{"compound": "Ti2InN", "space_group": "P63/mmc", "system": "(10-13) surface", "method": "r²SCAN", "electron work function [eV]": 4.05}
{"compound": "dihafnium silicide (Hf2Si)", "space_group": "I4/mcm", "system": "(112) surface", "method": "r²SCAN", "electron work function [eV]": 3.53}
{"compound": "V3BO", "space_group": "Cmcm", "system": "(001) surface", "method": "r²SCAN", "electron work function [eV]": 3.72}
{"compound": "Ir3FeMn5", "space_group": "Cmcm", "system": "(110) surface", "method": "r²SCAN", "electron work function [eV]": 4.05}
{"compound": "VTi4Te4", "space_group": "I4/m", "system": "(110) surface", "method": "r²SCAN+rVV10", "electron work function [eV]": 3.80}
{"compound": "BeV2P", "space_group": "P21/m", "system": "(11-2) surface", "method": "r²SCAN", "electron work function [eV]": 4.63}
{"compound": "Sn2Mn4NbTa", "space_group": "P4/mmm", "system": "(113) surface", "method": "r²SCAN", "electron work function [eV]": 4.17}
{"compound": "Bi2ZrY2Se", "space_group": "P63/mmc", "system": "(21-30) surface", "method": "r²SCAN", "electron work function [eV]": 3.68}
{"compound": "MnFeB", "space_group": "Cmcm", "system": "(010) surface", "method": "r²SCAN", "electron work function [eV]": 3.83}
{"compound": "CoW2NbB3", "space_group": "Cmcm", "system": "(170) surface", "method": "r²SCAN", "electron work function [eV]": 4.36}
{"compound": "MnIrSi", "space_group": "Pnma", "system": "(201) surface", "method": "r²SCAN", "electron work function [eV]": 4.53}
{"compound": "Cu3Co2Y", "space_group": "Pmma", "system": "(001) surface", "method": "r²SCAN", "electron work function [eV]": 3.95}
{"compound": "Ni3YLa6Ca2N9", "space_group": "C2/m", "system": "(100) surface", "method": "r²SCAN", "electron work function [eV]": 2.42}
{"compound": "Cu3O4", "space_group": "Fm-3m", "system": "(210) surface", "method": "r²SCAN", "electron work function [eV]": 6.75}
{"compound": "triiron aluminide (Fe3Al)", "space_group": "Pm-3n", "system": "(100) surface", "method": "r²SCAN", "electron work function [eV]": 4.02}
{"compound": "Mo2Re2H3", "space_group": "Pbam", "system": "(021) surface", "method": "r²SCAN", "electron work function [eV]": 4.50}
{"compound": "iron(II) oxide (FeO)", "space_group": "P42/mmc", "system": "(100) surface", "method": "r²SCAN", "electron work function [eV]": 4.39, "measured": "FeO (NaCl type, Fm-3m): work function = 3.85 eV"}
{"compound": "GaFe2Y6", "space_group": "Immm", "system": "(100) surface", "method": "r²SCAN", "electron work function [eV]": 2.91}
{"compound": "MnRh2Si", "space_group": "Fm-3m", "system": "(211) surface", "method": "r²SCAN", "electron work function [eV]": 4.23}
{"compound": "MoSi", "space_group": "P213", "system": "(100) surface", "method": "r²SCAN", "electron work function [eV]": 4.15}
{"compound": "Nb2Fe3Al", "space_group": "P63/mmc", "system": "(10-12) surface", "method": "r²SCAN", "electron work function [eV]": 3.91}
{"compound": "Mn4Si2B", "space_group": "I4/mmm", "system": "(101) surface", "method": "r²SCAN", "electron work function [eV]": 4.16}
{"compound": "CrBe4H4", "space_group": "I4/mmm", "system": "(100) surface, no spin", "method": "PBEsol", "electron work function [eV]": 3.74}
{"compound": "Zr2ZnN", "space_group": "Cmcm", "system": "(150) surface", "method": "r²SCAN", "electron work function [eV]": 3.46}